1. Sr2MoO4 (Immm): r2SCAN+U minimum zone-centre optical phonon frequency over the two magnetic orderings 98 cm^-1, spin-phonon shift Δω_s-ph at q = 0 49 cm^-1
2. K2NiF5 (P212121): r2SCAN+U minimum zone-centre optical phonon frequency over the two magnetic orderings 50 cm^-1, spin-phonon shift Δω_s-ph at q = 0 0 cm^-1
3. ZnMo2O4 (Fd-3m): r2SCAN+U minimum zone-centre optical phonon frequency over the two magnetic orderings 139 cm^-1, spin-phonon shift Δω_s-ph at q = 0 110 cm^-1
4. perovskite KCuF3 (I4/mcm): r2SCAN minimum zone-centre optical phonon frequency over the two magnetic orderings 27 cm^-1, spin-phonon shift Δω_s-ph at q = 0 40 cm^-1